Calculated properties

Formula; Space group; Method; ρ [g/cc]; Cohesive energy of the solid [eV atom⁻¹]; N(E_F) [per eV per atom]
OV2Zn4; #164; r²SCAN; 7.00; 3.24; 0.15